An In atom (neighbours O at 2.13, 2.15, 2.24 and 2.26 Å; H at 1.86 Å; nearest metal Zn at 3.11 Å; 1.86 Å from the defect) at interstitial H (charge -1; as H on metal; nearest metals In at 1.9 Å, Zn at 1.9 Å, In at 2.3 Å, Ga at 3.1 Å and In at 3.3 Å) in low-density a-InGaZnO4 model with ρ = 4.75 g·cm⁻³ was studied in r2SCAN ΔSCF (remark: not checked against measurements; a learned potential made the glass; usually not the lowest form at this charge; includes a lasting rearrangement of the glass; without the cell's charged background, about 0.2 eV higher per unit of positive charge), where its In 3d chemical shift in binding energy, referenced to the average of all In sites in the defect-free film equals 0.47 eV.